Simulation summary

MS-B86bl run on CaRuCoSi₂ in No. 119, (1 0 0)-oriented surface, 12.0 Å film finished: electron work function = 4.04 eV